Calculated properties

- Sc31VAg32 [Im-3m]: r²SCAN energy of formation -0.25 eV/atom
- BiY6O12 [R-3, rhombohedral]: r²SCAN energy of formation -3.25 eV/atom
- Nb2SrRb2O7 [Fmm2, orthorhombic]: r²SCAN energy of formation -2.86 eV/atom
- IrSiTe [Pbca]: r²SCAN energy of formation -0.55 eV/atom
- Hf6N5 [C2/m]: r²SCAN energy of formation -1.74 eV/atom
- joséite-B (Bi4Te2S): r2SCAN+D4 energy of formation -0.24 eV/atom
- V7MnCa12O32 [P1, triclinic]: r²SCAN energy of formation -3.02 eV/atom
- Sb2TeSe2 [R3m, rhombohedral]: HSE06+D3 energy of formation -0.23 eV/atom
- Pr3Ni4As4 [Immm]: r²SCAN energy of formation -1.02 eV/atom
- Pt2SrAs2 [P2_1/c, monoclinic]: r2SCAN+rVV10 energy of formation -0.85 eV/atom
- Bi4Pt2Li [R-3m, rhombohedral]: r2SCAN+D4 energy of formation -0.33 eV/atom
- Cu12RhO4(PO4)3 [P1]: r²SCAN energy of formation -1.07 eV/atom
- rock-salt NbC [Fm-3m, cubic]: GGA-PBEsol energy of formation -0.62 eV/atom; vs measured: formation enthalpy = -33 kcal/mol, or -0.716 eV/atom (NaCl type, 298 K)
- Co3Mn2Th [P6/mmm, hexagonal]: r²SCAN energy of formation -0.07 eV/atom
- AgPS [Pnma]: r2SCAN+rVV10 energy of formation -0.15 eV/atom
- AlIn3As4 [I-42m, tetragonal]: r²SCAN energy of formation -0.45 eV/atom